r2SCAN gives ScTi2Sn (Cmcm) a formation energy of -0.44 eV/atom. r2SCAN predicts that Sc2N (R-3m) has a formation energy of -1.42 eV/atom. r2SCAN+U gives Cu2NiO3 (Pmmn) a formation energy of -0.93 eV/atom. HSE06+D3 gives CuPt-ordered InGaP2 (R3m) a formation energy of -0.36 eV/atom.